First-principles data

Calculations on gaseous MoOF2⁺ (doublet, cation of: difluorooxomolybdenum) with ωB97X-D3(BJ) yield a vibrational zero-point energy of 0.213 eV.

With ωB97X-D3(BJ), we obtain for gaseous Co(CO)2(NO)(CNMe)⁺ (doublet, cation of: dicarbonyl(methyl isocyanide)(nitrosyl)cobalt) a vibrational zero-point energy of 1.912 eV.

With ωB97X-D3(BJ), we obtain for gaseous Co(CO)2(NO)(OH2)⁻ (doublet, in loosely held pieces, anion of: aquadicarbonyl(nitrosyl)cobalt) a vibrational zero-point energy of 1.269 eV.

Calculations on gaseous [(MgBr2)2]⁺ (doublet, cation of: magnesium dibromide dimer) with ωB97X-D3(BJ) yield a vibrational zero-point energy of 0.153 eV, a lowest harmonic vibrational frequency of 46 cm⁻¹ and a largest harmonic wavenumber of 392 cm⁻¹.

Calculations on gaseous InBr3(SMe2)⁺ (doublet, in loosely held pieces, cation of: tribromo(dimethyl sulfide)indium) with ωB97X-D3(BJ) (remark: DFT may falsely share the charge between the ion's pieces) yield a vibrational zero-point energy of 2.165 eV.

With ωB97X-D3(BJ), we obtain for gaseous AuMe(PMe3)⁺ (doublet, cation of: methyl(trimethylphosphine)gold) a vibrational zero-point energy of 4.035 eV.

Calculations on gaseous W(OH)⁻ (quintet, anion of: hydroxotungsten) with ωB97X-D3(BJ) yield a vibrational zero-point energy of 0.311 eV.

Calculations on gaseous IrHF2 (name: difluorohydridoiridium) with ωB97X-D3(BJ) yield a vibrational zero-point energy of 0.300 eV.

Calculations on gaseous TaF5(OH2) (name: aquapentafluorotantalum) with ωB97X-D3(BJ) yield a vibrational zero-point energy of 0.999 eV.

With ωB97X-D3(BJ), we obtain for gaseous ZnMe(dmae) (name: (2-dimethylaminoethoxo)(methyl)zinc) a vibrational zero-point energy of 4.928 eV.

Calculations on gaseous Sn(SH)⁻ (triplet, anion of: (sulfanyl)tin) with ωB97X-D3(BJ) yield a vibrational zero-point energy of 0.220 eV.

Calculations on gaseous Ag(Me-amd)⁺ (doublet, cation of: (N,N'-dimethylacetamidinato)silver) with ωB97X-D3(BJ) yield a vibrational zero-point energy of 3.528 eV.

Calculations on gaseous BiF2⁻ (triplet, anion of: bismuth difluoride) with ωB97X-D3(BJ) (remark: a ground state's spin is unsure) yield a vibrational zero-point energy of 0.053 eV.

With ωB97X-D3(BJ), we obtain for gaseous YEtCl2 (name: dichloro(ethyl)yttrium) a vibrational zero-point energy of 1.763 eV.

Calculations on gaseous SiH3(hfac)⁺ (doublet, in loosely held pieces, cation of: (hexafluoroacetylacetonato)silane) with ωB97X-D3(BJ) yield a vibrational zero-point energy of 2.412 eV.

With ωB97X-D3(BJ), we obtain for gaseous AuO⁺ (triplet, cation of: gold monoxide) a vibrational zero-point energy of 0.026 eV and an ωe of 423 cm⁻¹.

Calculations on gaseous SeO2Cl⁻ (singlet, anion of: chlorodioxoselenium) with ωB97X-D3(BJ) yield a vibrational zero-point energy of 0.188 eV.

Calculations on gaseous GaH2I⁻ (doublet, anion of: dihydridoiodogallium) with ωB97X-D3(BJ) yield a vibrational zero-point energy of 0.338 eV.

With ωB97X-D3(BJ), we obtain for gaseous Sc(SH)2⁻ (singlet, anion of: bis(sulfanyl)scandium) a vibrational zero-point energy of 0.429 eV, a lowest harmonic vibrational frequency of 67 cm⁻¹ and a largest harmonic wavenumber of 2498 cm⁻¹.

Calculations on gaseous Co(allyl)(CO)⁻ (doublet, anion of: (allyl)(carbonyl)cobalt) with ωB97X-D3(BJ) yield a vibrational zero-point energy of 2.074 eV.

With ωB97X-D3(BJ), we obtain for gaseous GeCl4 (name: germanium tetrachloride) a vibrational zero-point energy of 0.162 eV, a lowest harmonic vibrational frequency of 126 cm⁻¹ and a largest harmonic wavenumber of 480 cm⁻¹.

Calculations on gaseous Mo(EtCp)⁺ (triplet, rearranged, cation of: (ethylcyclopentadienyl)molybdenum) with ωB97X-D3(BJ) yield a vibrational zero-point energy of 3.829 eV.

Calculations on gaseous ZnBrI⁺ (doublet, cation of: bromoiodozinc) with ωB97X-D3(BJ) yield a vibrational zero-point energy of 0.040 eV.

Calculations on gaseous TiCl4(OMe2) (name: tetrachloro(dimethyl ether)titanium) with ωB97X-D3(BJ) yield a vibrational zero-point energy of 2.422 eV.